{"compound": "alpha-aluminium oxide", "system": "(C_Al–La_Al) defect complex, q = 0, S = 1/2, approximately C1 symmetry", "method": "PBEsol on HSE06 geometries", "net spin on all the Al atoms [electrons]": 0.04, "net spin on all the C atoms [electrons]": 0.64, "net spin on all the La atoms [electrons]": 0.01, "net spin on all the O atoms [electrons]": 0.32}
{"compound": "2H-aluminium nitride", "system": "W_Al, +2 charge state, S = 1/2, symmetry close to Cs", "method": "PBEsol on HSE06 geometries", "net spin on all the Al atoms [electrons]": 0.11, "net spin on all the N atoms [electrons]": 0.25, "net spin on all the W atoms [electrons]": 0.64}